Calculated properties

Heusler SnTiPd₂ by r²SCAN with the RPA's correction -> mean energy of a set of vacancies with the RPA's correction 0.90 eV
Pd₃Nb [P6₃/mmc, no. 194] by r²SCAN with the RPA's correction -> mean energy of a set of vacancies with the RPA's correction 2.02 eV
Pd₂NiTa [I4/mmm, no. 139] by r²SCAN with the RPA's correction -> mean energy of a set of vacancies with the RPA's correction 2.13 eV
NiFe₃ [Cmmm, no. 65] by r²SCAN with the RPA's correction -> mean energy of a set of vacancies with the RPA's correction 1.64 eV
Zr3Si2 [P4/mbm] by r²SCAN with the RPA's correction -> mean energy of a set of vacancies with the RPA's correction 2.70 eV
PtLa [P6₃/mmc, no. 194] by r²SCAN with the RPA's correction -> mean energy of a set of vacancies with the RPA's correction 1.94 eV
CoTa [Pm3̄m, no. 221] by r²SCAN with the RPA's correction -> mean energy of a set of vacancies with the RPA's correction 2.24 eV